According to r2SCAN+rVV10, the band of the bend of OH bonded to Si (mixed with the Si-O stretch of OH bonded to Si; motion of the slab's own bonds; the lower in wavenumber of 2 such; one mode per cell) at the reacting site before the step O-SiMe3* + WF6 → O-WF5* + SiMe3F (earlier: SiMe3(NMe2) binds at O-H and loses NMe2 as HNMe2) on Q³ α-cristobalite SiO2(101) surface (4.9 SiOH nm⁻²) (lateral cell size 1.6 nm²) (remark: such values missed their lab check in r2SCAN+rVV10) has a wave number (harmonic) of 885 cm^-1.